DFT results

Ta$_2$PdSi$_2$ (space group Immm)
functional: PET-OMAD-S (machine-learned potential)
lowest optical phonon at the zone centre (negative if imaginary): 77.60 cm⁻¹

La$_2$LuO$_3$ (space group P$\bar{3}$m1)
functional: r2SCAN
density: 8.898 g/cm³
mean distance to the nearest neighbour: 2.410 Å
lattice constant a: 3.445 Å
lattice constant c: 9.090 Å
mean distance from the Lu site to its 6 nearest neighbours: 2.283 Å

TiCo2Ge (space group Fm-3m), +1% biaxial strain in the (110) plane
functional: r2SCAN
density of states within about 0.2 eV of the Fermi level: 0.207 states/eV per atom
mean Fermi velocity: 4.326 10⁵ m/s
spin polarisation near the Fermi level: 99.82 %
largest spin moment on one atom: 1.200 μB
energy relative to the unstrained cell: 2.851 meV/atom
mean in-plane stress, positive in tension: 3.662 GPa

SrCaAuP (space group F$\bar{4}$3m)
functional: r2SCAN
volume: 25 Å³ per atom

Y$_3$ScS$_4$ (space group Pm$\bar{3}$m)
functional: PBEsol
density of states within about 0.4 eV of the Fermi level: 0.467 states/eV per atom
shear modulus (Hill average): 48.84 GPa
Young's modulus (Hill average): 126.8 GPa
highest zone-centre vibration of the computed cell: 319.0 cm⁻¹
energy of mixing from YS and ScS in the Fm-3m structure: 26.95 meV/atom
Poisson's ratio (Hill average): 0.297

Ba$_2$Ca$_4$HfO$_8$ (space group I4/mmm)
functional: PBEsol
bulk modulus: 94 GPa

LiAlO$_2$ (space group P3m1)
functional: r2SCAN
formation energy: -3.0 eV per atom
lab value: LiAlO2 (phase not stated): formation enthalpy = -3.0799 eV/atom (298 K)

GeSn$_2$S$_5$Se (space group P3m1)
functional: r2SCAN+D3(BJ)
remark: without LO-TO splitting
highest zone-center phonon: 373 cm⁻¹